DFT results

AgLiTa2O6 (No. 65) (at 6 GPa) was studied in DFT-PBE, where its volume per atom equals 11.7 Å^3/atom.